Calculated properties

CaMnI4 in C2/m, #12
functional: r2SCAN+rVV10
shear modulus G: 9 GPa
Young's modulus of elasticity: 23 GPa

olivine MnFeSiO4
functional: r2SCAN+U, with HSE06's ε∞
highest zone-centre phonon wavenumber with the longitudinal-optical (LO) correction: 1017 cm⁻¹

Li24PtNb7O32 in R3m, #160
functional: DFT-r2SCAN
formation energy per atom: -2.48 eV/atom

Ti3SnO8 in P2/m, #10, (20-1)-oriented surface
functional: DFT-r2SCAN
ΔE_ads of undissociated H2 at the r²SCAN level: -0.22 eV